DFT results

NiAg2Cu3 (C2/m), (100) slab, 15.9-Å-thick slab
functional: r²SCAN
electronic DOS in a window of about ±0.2 eV centered on the Fermi energy: 0.446 states/eV per atom

Ir3CuCo2Al6 (P-3m1)
functional: GGA-PBE
formation energy from the elements: -0.72 eV per atom

BaPb2Ti3O9 (P3m1)
functional: MACE-MPA-0 (machine-learned potential)
highest Γ-point phonon frequency of the simulation cell: 770.9 1/cm

WAl12 (Im-3), Ta at the W position, site fraction 1/4
functional: GGA-PBEsol
electronic DOS in a window of about ±0.4 eV centered on the Fermi energy: 0.372 states/eV per atom